{"compound": "rhombohedral ordered Cs₀.₅Rb₀.₃₇₅Na₀.₁₂₅F", "space_group": "R3̄m", "method": "r²SCAN shifted to the HSE06 gap", "onset of direct absorption at 1 per μm [eV]": 7.54, "computed onset above band gap [eV]": 0.25, "onset of direct absorption at 10 per μm [eV]": 8.35, "direct absorption at 589 nm [per μm]": 0.00, "efficiency of an ideal solar cell 0.5 μm thick by direct absorption [%]": 0.0}
{"compound": "orthorhombic Cu₄Y₃Zn₄", "space_group": "Immm", "method": "r2SCAN meta-GGA", "nearest neighbours (Cu–Zn) [Å]": 2.51, "nearest neighbours (Y–Cu) [Å]": 2.93}
{"compound": "trigonal ordered Cs₁.₅K₀.₅HgF₄", "space_group": "P3̄m1", "method": "r2SCAN meta-GGA", "nearest neighbours (Hg–F) [Å]": 2.08, "nearest neighbours (K–F) [Å]": 2.53, "nearest neighbours (Cs–F) [Å]": 2.80}
{"compound": "orthorhombic Ga₂GeO₅", "space_group": "Cmcm", "method": "r2SCAN meta-GGA", "elastic constant (C11) [GPa]": 302, "elastic constant (C12) [GPa]": 166, "elastic constant (C13) [GPa]": 184, "elastic constant (C22) [GPa]": 335, "elastic constant (C23) [GPa]": 95.0, "elastic constant (C33) [GPa]": 350}
{"compound": "orthorhombic La₂Pt₃", "space_group": "Immm", "method": "r2SCAN meta-GGA", "mean Bader basin volume (La) [Å³]": 20.4, "mean Bader basin volume (Pt) [Å³]": 24.8}
{"compound": "triclinic CsK₂O", "space_group": "P1̄", "method": "r²SCAN+rVV10", "mean Bader basin volume (Cs) [Å³]": 56.1, "mean Bader basin volume (K) [Å³]": 34.9, "mean Bader basin volume (O) [Å³]": 22.4}
{"compound": "monoclinic BHf₄Te₅", "space_group": "C2/m", "method": "r²SCAN+rVV10", "permittivity at 633 nm (ε1)": 6.1, "permittivity at 633 nm (ε2)": 9.1}
{"compound": "orthorhombic FeNiO₅P", "space_group": "Pnma", "method": "r²SCAN+U", "Neel temperature [K]": 123, "mean field temperature [K]": 351, "Curie Weiss temperature [K]": -368}
{"compound": "triclinic Co₂Nd₅O₁₂", "space_group": "P1", "method": "r²SCAN+U", "distance to the next valence band of its spin [eV]": 0.09}
{"compound": "Mg3NbPd12", "space_group": "P4/mmm", "method": "r2SCAN meta-GGA", "field gradient Vzz (Nb) [×10²¹ V/m²]": -0.33, "field gradient's asymmetry (Nb)": 0.00, "quadrupole coupling size (Nb) [MHz]": 2.58, "highest NQR line (Nb) [MHz]": 0.431}
{"compound": "monoclinic Cu₂MgSSe₃Si", "space_group": "Cm", "method": "r2SCAN meta-GGA", "field gradient Vzz (Cu) [×10²¹ V/m²]": -1.39, "field gradient's asymmetry (Cu)": 0.53, "quadrupole coupling size (Cu) [MHz]": 7.37, "highest NQR line (Cu) [MHz]": 3.85, "field gradient Vzz (Mg) [×10²¹ V/m²]": 1.17, "field gradient's asymmetry (Mg)": 0.25}
{"compound": "orthorhombic Rb₂RuO₄ (rubidium ruthenate(VI))", "space_group": "Pnma", "method": "r2SCAN meta-GGA", "energy of formation [eV per atom]": -1.48}